DFT results

Ba(Ru0.75Cr0.25)2As2 (I4/mmm, no. 139), randomly substituted solid solution / r2SCAN meta-GGA / mixing energy: 32.5 meV/atom / interaction parameter: 0.433 eV per shared site / density: 7.08 g/cm³ / volume above Vegard's law: 0.1 %
Ti1.25Sc3.75Ge3 (P63/mcm, no. 193), randomly substituted solid solution / r2SCAN meta-GGA / mixing energy: 48.4 meV/atom / interaction parameter: 0.413 eV per shared site / density: 4.87 g/cm³ / volume above Vegard's law: -0.2 %
HfRh0.233Co0.767 (Pm-3m, no. 221), randomly substituted solid solution / r2SCAN meta-GGA / mixing energy: -1.6 meV/atom / interaction parameter: -0.018 eV per shared site / net spin moment: 0.47 μB/atom / density: 12.63 g/cm³ / volume above Vegard's law: 0.4 %
Zn0.875Cu0.125WO4 (P2/c, no. 13), randomly substituted solid solution / r2SCAN meta-GGA / mixing energy: 2.8 meV/atom / interaction parameter: 0.156 eV per shared site / net spin moment: 0.00 μB/atom / density: 7.91 g/cm³ / volume above Vegard's law: -0.3 %
GaTe0.5S0.5 (P63/mmc), random alloy / r²SCAN+rVV10 / mixing energy: 37.5 meV/atom / interaction parameter: 0.300 eV per shared site / density: 4.71 g/cm³ / volume above Vegard's law: 2.4 %
ZrV0.5Mn0.5P (Pnma, no. 62), randomly substituted solid solution / r2SCAN meta-GGA / mixing energy: 23.3 meV/atom / interaction parameter: 0.279 eV per shared site / net spin moment: 0.40 μB/atom / density: 6.37 g/cm³ / volume above Vegard's law: 1.2 %
ZnSn(Sb0.25As0.75)2 (I-42d, no. 122), randomly substituted solid solution / r²SCAN+rVV10 / mixing energy: 14.6 meV/atom / interaction parameter: 0.155 eV per shared site / density: 5.62 g/cm³ / volume above Vegard's law: 0.0 %
Ru0.25Fe0.75Al6 (Cmcm), random alloy / r2SCAN meta-GGA / mixing energy: 1.4 meV/atom / interaction parameter: 0.051 eV per shared site / density: 3.65 g/cm³ / volume above Vegard's law: 0.1 %
GaSb0.978N0.022 (F-43m, no. 216), randomly substituted solid solution / r²SCAN+rVV10 / mixing energy: 26.2 meV/atom / interaction parameter: 2.409 eV per shared site / density: 5.63 g/cm³ / volume above Vegard's law: 0.0 %
ZnTeS (S fraction 0.378) (F-43m, no. 216), randomly substituted solid solution / r²SCAN+rVV10 / mixing energy: 47.4 meV/atom / interaction parameter: 0.403 eV per shared site / density: 5.32 g/cm³ / volume above Vegard's law: -0.2 %
Pb0.486Sr0.514Te (Fm-3m), random alloy / r²SCAN+rVV10 / mixing energy: 15.4 meV/atom / interaction parameter: 0.124 eV per shared site / density: 6.34 g/cm³ / volume above Vegard's law: 0.5 %
Cu0.625Ag0.375GaSe2 (I-42d, no. 122), randomly substituted solid solution / r2SCAN meta-GGA / mixing energy: 8.8 meV/atom / interaction parameter: 0.150 eV per shared site / density: 5.58 g/cm³ / volume above Vegard's law: -0.1 %